Computed values

rutile SnO2 (P42/mnm, No. 136), Zn–F defect pair (Zn(Sn)–F(O)), charge 0, spin 1/2, about Cs symmetry, nucleus: F with 2 Sn at 2.11 to 2.12 Å, part of the defect, 3.33 Å from the atom with the most spin by HSE06 (remark: in a test radical the isotropic part was over 25% off the all-electron value) -> principal ¹⁹F hyperfine value (smallest in size) 0.29 MHz, principal ¹⁹F hyperfine value (middle in size) -3.74 MHz, principal ¹⁹F hyperfine value (largest in size) -3.99 MHz, core-polarization part of the isotropic ¹⁹F hyperfine coupling 0.43 MHz